First-principles data

LuAlC (space group Cmcm, no. 63) | phonons alone in r2SCAN, at 300 K | mean free path of electrons at 300 K in r2SCAN 23.3 nm
Cd5(BO3)3F (space group Cm, no. 8) | DD-r2SCANH with spin-orbit coupling | excess of the least direct gap over the band gap by DD-r2SCANH 0.07 eV